First-principles data

When GdMnPb intermetallic in No. 194 is calculated with PBE (remark: not the ground state), the mean atomic volume is 23.9 Å³/atom. When BaCuRuAs2 in I-4m2 is calculated with r2SCAN, the mean atomic volume is 21.4 Å³/atom. We ran GFN1-xTB (tight binding) on InGa6AlN8 in P-42m and found that its mean atomic volume is 13.3 Å³/atom. When Sn3Si2 (tin silicide) in No. 160 is calculated with PBEsol, the mean atomic volume is 28.4 Å³/atom. We ran PBEsol on TiGeC2 in P63mc (-0.8% biaxial strain in the (0001) plane) and found that its mean atomic volume is 12.5 Å³/atom. We ran PET-OMat-S (machine-learned potential) on Ni3CoB4 (nickel cobalt boride) in No. 6 and found that its mean atomic volume is 8.0 Å³/atom. When FeNiB2 (iron nickel boride) in No. 11 (+1.5% uniaxial strain along [100]) is calculated with PBEsol, the mean atomic volume is 7.7 Å³/atom. We ran MEAM (force field) on Fe4Co3Ni intermetallic in No. 65 (+0.75% uniaxial strain along [010]) and found that its mean atomic volume is 11.6 Å³/atom. When Pd3Au2CoSn2 in Pmm2 is calculated with PBEsol (remark: not the ground state), the mean atomic volume is 16.0 Å³/atom. When molybdenum sulfide selenide in No. 164 (-1% uniaxial strain along [11-20]) is calculated with rev-vdW-DF2, the mean atomic volume is 19.0 Å³/atom. We ran PBE on Zr9V4Co intermetallic in No. 194 and found that its mean atomic volume is 19.5 Å³/atom. When Zn2SSe in No. 156 (+0.5% uniaxial strain along [0001]) is calculated with Stillinger-Weber (force field), the mean atomic volume is 21.3 Å³/atom.